compound & case & functional & remark & mean length of the Sn atom's bonds to the host (in the third atomic layer (under a dimer row)) [Å] \\
\hline
clean Si(001)-2×1, strained by +1.5% in its plane & neutral Sn atom on Si's site, 2.44 nm² cell & r2SCAN+rVV10 & includes a rearrangement of the surface & 2.77 \\